Simulation summary

Task: estimate the PET-OMat-S (machine-learned potential) result for a (1 0 0)-oriented surface of Sr₂Pd₄P₃ (strontium palladium phosphide) (I4̄m2) (t_film = 6.3 Å).
Answer: E_surf 0.96 J m-2